Computed values

HSE06 with spin-orbit coupling predicts that GaAlO3 (R-3, No. 148) has a ΔE_g (smallest vertical gap minus band gap, HSE06 with SOC) of 0.13 eV and a spin–orbit lowering of the HSE06 gap E_g of 0.00 eV.
a fit to the RPA's screening (on r²SCAN's bands) gives MgP2 (P41212) a reciprocal screening length of 1.16 Å⁻¹.
DFT-r2SCAN gives TaNi4RhTe2 (I4/mmm, No. 139) a cell volume per atom of 17.6 Å3/atom.
DFT-r2SCAN gives Cs2Rh4SiAs3 (Amm2) a volumetric mass density of 6.40 g cm⁻³, a formation energy ΔE_cp relative to the most competing phases of 26 meV atom⁻¹, an E_coh of 4.35 eV/atom and a Fermi-level density of states of 0.17 per eV per atom.
DFT-HSE06 gives InSnS2Cl (Pnma) a theoretical E_gap of 2.50 eV.
DFT-r2SCAN predicts that TiFeIr2 (Fm-3m, No. 225) has a cell volume per atom of 14.1 Å3/atom.
r²SCAN+rVV10 predicts that Mg10P4N13F (Cm) has an incompressibility of 148 GPa.
DFT-r2SCAN gives ZrCuSiAs-type LaZnAsO (P4/nmm, No. 129) a formation enthalpy of -2.09 eV/atom.
DFT-r2SCAN predicts that the (130) surface of B5C2N5 (Cm) has a specific surface energy of 2.56 J/m².
r²SCAN+U predicts that CuB2O4 (I-42d, No. 122) (remark: the magnetic order is undecided) has a maximum local moment m_max of 0.73 Bohr magnetons, a volume magnetization μ_0M of 0.13 T and an energy advantage of parallel spin alignment over the best alternative arrangement of -3 meV per magnetic atom.
DFT-r2SCAN gives Hf2In (P63/mmc, No. 194) a volumetric mass density of 11.55 g cm⁻³, a formation energy ΔE_cp relative to the most competing phases of 70 meV atom⁻¹, an E_coh of 5.19 eV/atom and a Fermi-level density of states of 0.67 per eV per atom.
DFT-r2SCAN gives the KCr3Ir2S8(2 0 -1) surface (C2/m, No. 12) a specific surface energy of 0.42 J/m².
DFT-HSE06 predicts that BeGaSiN3 (Cc, No. 9) has a cell volume per atom of 9.2 Å3/atom.
DFT-r2SCAN gives La12OCl34 (P-1) a volumetric mass density of 3.72 g cm⁻³, a formation energy ΔE_cp relative to the most competing phases of 33 meV atom⁻¹ and an E_coh of 4.81 eV/atom.
RPBE predicts that the ordered MnCoGe0.5Si0.5(1 0 1) surface (P21/m, No. 11) (slab: large) has an energy of carbon adsorption with the revised Perdew–Burke–Ernzerhof (RPBE) functional of 1.82 eV, an energy of oxygen adsorption with the revised Perdew–Burke–Ernzerhof (RPBE) functional of -0.25 eV and a difference in energy of adsorption (C minus O) at the GGA-RPBE level of 2.06 eV.
r²SCAN+rVV10 gives 1T-VS2 (P-3m1) (remark: the magnetic order is undecided) a maximum local moment m_max of 1.04 Bohr magnetons, a volume magnetization μ_0M of 0.22 T and an energy advantage of parallel spin alignment over the best alternative arrangement of 3 meV per magnetic atom.
DFT-r2SCAN gives TiCoSn (F-43m, No. 216) a formation enthalpy of -0.28 eV/atom.
DFT-HSE06 gives PdH2TeO6 (P1, No. 1) a theoretical E_gap of 3.32 eV.
DFT-r2SCAN predicts that a neutral V_O center in Al2Cr3O12 (P21/c, No. 14) (under oxygen-rich conditions) has a formation enthalpy of 2.76 eV.
DFT-r2SCAN predicts that RbCrGeSe2S2 (R3, No. 146) (remark: the magnetic order is undecided) has a maximum local moment m_max of 2.78 Bohr magnetons, a volume magnetization μ_0M of 0.17 T and an energy advantage of parallel spin alignment over the best alternative arrangement of 0.0 meV per magnetic atom.
DFT-r2SCAN gives CaHf4O9 (I-4, No. 82) a cell volume per atom of 11.8 Å3/atom.
DFT-r2SCAN predicts that Sc2WB3 (Cmcm, No. 63) has a volumetric mass density of 7.13 g cm⁻³, a formation energy ΔE_cp relative to the most competing phases of 149 meV atom⁻¹, an E_coh of 6.29 eV/atom and a Fermi-level density of states of 0.56 per eV per atom.
DFT-HSE06 predicts that AgPt2IrSe6 (P-31m, No. 162) has a theoretical E_gap of 0.42 eV.
DFT-r2SCAN gives the (10-1) surface of Hg2Al2S5 (C2) an IP of 6.70 eV.
r²SCAN+U predicts that La8Mo8O35 (P-1, No. 2) has a cell volume per atom of 13.8 Å3/atom.
RPBE predicts that the Ca2Y4NiGaGe4(0 0 1) surface (P21/m, No. 11) (remark: on (001), next to Ca, Ga, Ni and Y) has a final-state energy E_FS for N2 dissociation (adjacent fragments, RPBE) of -2.42 eV.
DFT-r2SCAN predicts that Rb2Mg7Mo12O32 (R-3m, No. 166) has a volumetric mass density of 5.21 g cm⁻³, a formation energy ΔE_cp relative to the most competing phases of 42 meV atom⁻¹ and an E_coh of 5.59 eV/atom.
DFT-HSE06 gives Mg2Cd3ZnO6 (C2/m, No. 12) a theoretical min. direct gap of 2.58 eV and a theoretical E_gap with SO coupling of 2.27 eV.
r²SCAN+rVV10 predicts that MgHg4S5 (I-4m2) has a net spin moment of 0.00 Bohr magnetons per atom.
DFT-r2SCAN gives Al10C3N6 (R3m) a volumetric mass density of 3.15 g cm⁻³, a formation energy ΔE_cp relative to the most competing phases of 49 meV atom⁻¹ and an E_coh of 5.67 eV/atom.
r²SCAN+rVV10 predicts that Ti2MoTe2S4 (R-3m, No. 166) has a cell volume per atom of 21.4 Å3/atom.
r²SCAN+rVV10 predicts that Cs2MgBr4 (Pnma, No. 62) has an incompressibility of 13 GPa.